First-principles data

At the r²SCAN+U+rVV10 shifted to the HSE06 gap level, triclinic NaFe<sub>2</sub>Br<sub>8</sub> (P-1, no. 2) shows a refractive index n for 589 nm light polarised at 17° to the c axis of 1.89, a refractive index n at 18° from [010] (λ = 589 nm) of 1.96 and a refractive index at 589 nm for light polarized almost perpendicular to the bc plane of 2.26.
At the r²SCAN+rVV10 shifted to the HSE06 gap level, alpha-technetium trichloride shows a real part of the refractive index at 589 nm with the electric field perpendicular to c of 2.84 and a n<sub>c</sub>(589 nm) of 2.66.
At the r²SCAN+rVV10 shifted to the HSE06 gap level, triclinic LiAu<sub>2</sub>Br<sub>5</sub> (P1, no. 1) shows a refractive index n (λ = 589 nm) of 2.15.
According to r²SCAN shifted to the HSE06 gap, trigonal NaTeF<sub>6</sub> (P312, no. 149) has a real part of the refractive index at 589 nm with the electric field perpendicular to c of 1.31 and a n<sub>c</sub>(589 nm) of 1.28.
According to r²SCAN shifted to the HSE06 gap, orthorhombic NaCuS<sub>2</sub> (Pnnm, no. 58) has a refractive index n (λ = 589 nm) of 5.20.
At the r²SCAN+U shifted to the HSE06 gap level, CaY3Ti4O12 (P1) shows a refractive index n for 589 nm light polarised at 12° to the c axis of 1.50, a refractive index n at 41° from [100] (λ = 589 nm) of 1.97 and a refractive index n at 42° from [010] (λ = 589 nm) of 2.52.
According to r²SCAN shifted to the HSE06 gap, K3Fe2H9 (P63/mmc) has a real part of the refractive index at 589 nm with the electric field perpendicular to c of 1.67 and a n<sub>c</sub>(589 nm) of 2.24.
According to r²SCAN+rVV10 shifted to the HSE06 gap, monoclinic Cu<sub>2</sub>ICl<sub>3</sub> (Pm, no. 6) has a refractive index n (λ = 589 nm) of 3.62.
According to r²SCAN+rVV10 shifted to the HSE06 gap, monoclinic K<sub>2</sub>Tl<sub>2</sub>Se<sub>2</sub>S (C2/m, no. 12) has a refractive index n (λ = 589 nm) of 2.02.
At the r²SCAN+rVV10 shifted to the HSE06 gap level, Ba2Te3 (P-1) shows a refractive index n (λ = 589 nm) of 4.04.
At the r²SCAN+rVV10 shifted to the HSE06 gap level, triclinic C<sub>38</sub>H<sub>36</sub> (P-1, no. 2) shows a refractive index n (λ = 589 nm) of 1.25.
At the r²SCAN+U shifted to the HSE06 gap level, Li3V5O8 (C2/m) shows a refractive index n (λ = 589 nm) of 1.43.
According to r²SCAN shifted to the HSE06 gap, ThCr2Si2-type RbCo<sub>2</sub>Se<sub>2</sub> has a real part of the refractive index at 589 nm with the electric field perpendicular to c of 4.16 and a n<sub>c</sub>(589 nm) of 2.66.